wurtzite BeO (P63mc), Gd on Be's site; HSE06 hybrid DFT (remark: the carriers may be the host's own; this method missed its lab check); highest thermodynamically stable charge state 1 e
ordered AlSb0.75As0.25 (P-43m, No. 215), substitutional Nb on the Al site, chemically ordered alloy; HSE06 hybrid DFT; highest thermodynamically stable charge state 1 e
YAl3N4 (Cm, No. 8), substitutional Pt on the Al site, alloy with ordered site occupancy, 2a crystallographic site with 4 adjacent nitrogen atoms, 1.95 Å away on average; r2SCAN with HSE06 band edges (remark: a further charge may be stable); highest thermodynamically stable charge state 3 e; minimum stable charge q_min -3 e
rhombohedral LaAlO3, substitutional Ce on the Al site; r2SCAN with HSE06 band edges (remark: a further charge may be stable; not checked against measurements); highest thermodynamically stable charge state 1 e; minimum stable charge q_min 0.00 e
ferroelectric LiNbO3 (R3c, No. 161), substitutional Ag on the Li site; r2SCAN with HSE06 band edges (remark: a further charge may be stable); highest thermodynamically stable charge state 4 e; minimum stable charge q_min 0.00 e
wurtzite CdSe (P63mc, No. 186), substitutional Sc on the Cd site; r2SCAN+rVV10 with HSE06 band edges (remark: a further charge may be stable; this method missed its lab check); highest thermodynamically stable charge state 1 e; minimum stable charge q_min 0.00 e
ordered AlSb0.125As0.875 (F-43m, No. 216), substitutional Ca on the Al site, ordered alloy, 16e site, CN = 4 (As), mean bond 2.48 Å; HSE06 hybrid DFT (remark: not checked against measurements); highest thermodynamically stable charge state 0.00 e; minimum stable charge q_min -1 e
α-Ga2O3, interstitial Pt; r2SCAN with HSE06 band edges (remark: a lower state may be missing; the guest may have taken a host atom's site); highest thermodynamically stable charge state 4 e
ordered In0.25Al0.75P (P-43m, No. 215), substitutional Sn on the Al site, chemically ordered alloy; DD-RSH-CAM (remark: a further charge may be stable; this method missed its lab check); highest thermodynamically stable charge state 1 e; minimum stable charge q_min 0.00 e
ordered GeSe0.25S0.75 (P-1, No. 2), substitutional B on the Ge site, ordered alloy, 2i site coordinated by 2 S and 1 Se, mean distance 2.47 Å; r2SCAN+rVV10 with HSE06 band edges (remark: a lower state may be missing; a further charge may be stable; this method missed its lab check); highest thermodynamically stable charge state 1 e; minimum stable charge q_min -1 e
Sn on W's site beside an adatom of H in free-standing monolayer 2H-WSe2; dielectric-dependent range-separated hybrid r2SCAN; q_max (stable charge states) 1 e; most negative thermodynamically stable charge -1 e
InAlP2 (P-4m2), Ta on In's site; HSE06 hybrid DFT; highest thermodynamically stable charge state 2 e
galena (PbS), substitutional Cr on the Pb site; HSE06 hybrid DFT (remark: a further charge may be stable; this method missed its lab check); highest thermodynamically stable charge state 1 e; minimum stable charge q_min 0.00 e
ordered Hf0.5Zr0.5O2 (P21, No. 4), substitutional Zn on the Zr site, chemically ordered alloy; DD-RSH-CAM (remark: a further charge may be stable); highest thermodynamically stable charge state 0.00 e; minimum stable charge q_min -2 e
zincblende BP (F-43m, No. 216), interstitial Pd; DD-RSH-CAM (remark: a lower state may be missing; a further charge may be stable; this method missed its lab check); highest thermodynamically stable charge state 1 e; minimum stable charge q_min 0.00 e
MgAl2O4 spinel, substitutional Ce on the Mg site; r2SCAN with HSE06 band edges (remark: a further charge may be stable; not checked against measurements); highest thermodynamically stable charge state 2 e; minimum stable charge q_min 0.00 e